Simulation summary

alpha-alumina [R3̄c], Cu-La pair (Cuᵢ–La_Al), charge +3, spin 1, about C1 symmetry, nucleus: Cu with 6 O at 1.87 to 1.93 Å and 1 Al at 2.27 Å, part of the defect and with the most spin by r2SCAN on HSE06 geometries (remark: transition-metal guests' couplings missed their lab check; the orbital term is left out, and may be large) => dipolar ⁶³Cu hyperfine coupling A_dip (A∥ = A_iso + 2A_dip) -8.87 MHz